When the (100) LaScCo2C2 surface in No. 4 (spin-paired calculation) is calculated with DFT (PBEsol), the surface energy is 1.0 J m⁻². When the (100) Co2NbSn surface in No. 139 is calculated with DFT (PBEsol), the surface energy is 1.6 J m⁻². We ran DFT (r2SCAN) on the (102) ZrTiVMnGe2 surface in No. 26 and found that its surface energy is 1.7 J m⁻². We ran DFT (r2SCAN) on the (121) VMn2C surface in No. 62 and found that its surface energy is 2.3 J m⁻². When the (113) surface of LaRh2Ga2 in P4/nmm is calculated with DFT (r2SCAN), the surface energy is 1.4 J m⁻². We ran DFT (r2SCAN) on the (106) surface of Li15Mn4O(PO4)3P4 in P-42m (remark: may be polar) and found that its surface energy is 0.9 J m⁻². When the (11-28) La2BeGeSiB surface in No. 186 is calculated with DFT (PBEsol), the surface energy is 1.4 J m⁻². We ran r2SCAN+U on the (01-12) Mg4NiMn3O8 surface in No. 166 and found that its surface energy is 0.9 J m⁻². When the (210) surface of FeNi3Ge3As in Pm is calculated with DFT (r2SCAN), the surface energy is 1.3 J m⁻². We ran DFT (r2SCAN) on the (001) surface of Ca4ScAsS4 in I4/mmm and found that its surface energy is 0.5 J m⁻². When the (310) surface of S in I41/acd is calculated with r2SCAN+D4, the surface energy is 0.1 J m⁻². We ran DFT (r2SCAN) on the (133) surface of NbV2Mn6 in Fmmm and found that its surface energy is 1.9 J m⁻². We ran DFT (r2SCAN) on the (110) surface of Sr21Bi8Br18 in Fm-3m (remark: may be polar) and found that its surface energy is 0.4 J m⁻². We ran r2SCAN+D4 on the (100) Li2AgBi surface in No. 62 and found that its surface energy is 0.6 J m⁻². We ran r2SCAN+rVV10 on the (100) Cu3Ga3Al2P2Se6 surface in No. 217 and found that its surface energy is 0.9 J m⁻². We ran DFT (r2SCAN) on the (10-10) MAX-phase V2GaC surface and found that its surface energy is 2.1 J m⁻².